formula & symmetry & case & functional & vacuum work function [eV] \\
\hline
trigonal BaLaPt$_{2}$Zn$_{2}$(0001) surface & P$\bar{3}$m1 & top layer Zn, then Pt & r2SCAN & 4.34 \\